First-principles data

tetragonal Cd2GeSe4 (space group #121), neutral Se vacancy defect (Vac_{Se}), supercell size: 35 atoms, reference: pure elements / HSE06 hybrid DFT / defect formation energy 1.97 eV
trigonal Mg3Cd3S4Te2 (space group #156), Se substituting for Te (Se_{Te}) (next to 1 Cd and 3 Mg), 1 of 8 replaced / r2SCAN meta-GGA / a-axis length 4.235 Å / length of lattice vector c 20.84 Å / mean distance between the dopant and its 4 nearest neighbours 2.580 Å / ΔV_atom/V_atom -1.010 %
(1 1 0) tetragonal Nb2Ru3Al surface (space group #123), slab thickness = 6.6 Å / r2SCAN meta-GGA / mean nearest-neighbour (NN) spacing 2.610 Å / film thickness (nucleus to nucleus) 4.577 Å / shortest nearest-neighbor distance 2.541 Å
Pd6Sn2Si, slab cut parallel to the (10-10) plane, thickness ≈ 12 Å, indices referred to the ordered cell, Pt substituted for the outermost Pd / r2SCAN meta-GGA / E_vac − E_F 4.79 eV
monoclinic Ba3Hg10In (space group #12), neutral In on the Hg site (In_{Hg}) (11-fold site), supercell size: 28 atoms, reference: pure elements / HSE06 hybrid DFT (remark: doubtful: it includes the strain energy of another functional's geometry) / defect formation energy -0.02 eV
Au5Ag6Cu (space group Immm), (001) surface, 6.0 Å film / vdW-DF2 / E_vac − E_F 5.05 eV
monoclinic B4PAsBiSb (space group #6) / mBEEF (remark: doubtful: it includes the strain energy of another functional's geometry) / enthalpy of mixing ΔH_mix from the R3m end members B4PAsSb2 and B4PAsBi2 2.347 meV/atom
tetragonal MoIr5Al4 (space group #123), neutral Ir vacancy defect (Vac_{Ir}) (site 3 of 3), supercell size: 40 atoms, reference: pure elements / HSE06 hybrid DFT (remark: doubtful: it includes the strain energy of another functional's geometry) / defect formation energy 1.95 eV
monoclinic Ba2NbN3 (space group #15), neutral N vacancy defect (Vac_{N}) (site 2 of 4), calculated in a cell of 24 atoms / HSE06 hybrid DFT (remark: doubtful) / computed maximum gap around the Fermi energy 1.316 eV / M_tot per cell 0.000 μB / largest local spin magnetic moment μ_spin 0.000 μB
(11-20) trigonal Sn3Ge4C surface (space group #156), slab thickness = 4.0 Å / DFT (PBEsol) / E_vac − E_F 4.40 eV
Pd10Sn2TeSe3 (space group Amm2) / r2SCAN+D3(BJ) / calculated density 9.384 g/cm3 / mean nearest-neighbour (NN) spacing 2.586 Å / a-axis length 5.633 Å / length of lattice vector b 5.634 Å / length of lattice vector c 18.58 Å / avg. distance from Te to its 4 NNs 2.636 Å
trigonal MgZn2SeTe2 (space group #156), I substituting for Te (I_{Te}) (next to 3 Mg and 1 Zn), 1 of 18 replaced / MS-B86bl (remark: doubtful: it includes the strain energy of another functional's geometry) / substitution energy 0.82 eV
Ba2Sr4TiO8 (space group I4/mmm) / HSE06+BSE / binding energy of the first direct exciton 0.736 eV / index of refraction at 589 nm (excitons included) 2.038
(1 1 0) tetragonal RhCu4Al5 surface (space group #83), slab thickness = 13.9 Å / DFT (PBEsol) / surface energy 1.71 J/m²
monoclinic ordered In0.875Al0.125As0.625Sb0.375 (space group #6), P substituting for Sb (P_{Sb}) (site 1 of 3), 1 of 6 replaced / MS0 (remark: doubtful: it includes the strain energy of another functional's geometry) / substitution energy -0.19 eV
tetragonal perovskite SrRuO3 (space group #140), Pd substituting for Ru (Pd_{Ru}), 1 of 8 replaced / HSE06 hybrid DFT / M_tot per cell 16.02 μB / largest local spin magnetic moment μ_spin 1.488 μB